r2SCAN predicts that Ruddlesden-Popper Ba2PbO4 (I4/mmm) has a calculated density of 7.29 g/cc, an energy relative to competing phases of -23 meV atom⁻¹ and a cohesive energy of the solid of 4.82 eV atom⁻¹. When it is measured, the density is 7.34 g/cm³ (tetragonal).